First-principles data

compound, space group, case, functional, remark, result, measured
Mn3NiTi2O8, R-3m, -, LDA, not the ground state; doubtful: it includes the strain energy of another functional's geometry, formation energy -2.19 eV per atom, -
beta-Si3N4, P63/m, "(0001) surface plane, 7.3 Å thick film", PBE0@PBE, -, calculated band gap 4.02 eV, bulk Si3N4 (amorphous): band gap 5.0 eV (approximate value)
L10 AgPd, P4/mmm, -, PBEsol, -, density 11.48 g/cm³; mean distance to the nearest neighbour 2.780 Å; mean distance from Ag to its 12 nearest neighbours 2.799 Å; mean distance from Pd to its 12 nearest neighbours 2.799 Å, -
InTl2GaSe4, P2/m, "(110) surface, 10.2 Å film", PBEsol, -, mean distance to the nearest neighbour 2.718 Å; distance between the film's outermost nuclei 9.351 Å; shortest distance between two atoms 2.496 Å, -